DFT results

According to r2SCAN, W_Hf in Hf2InN (P63/mmc) (1 out of 16) has an energy of substitution of 2.84 eV. According to PBEsol, Cu_Mg in Mg2Sc3Hf (P4/mmm) (1 out of 8) has an energy of substitution of 0.22 eV.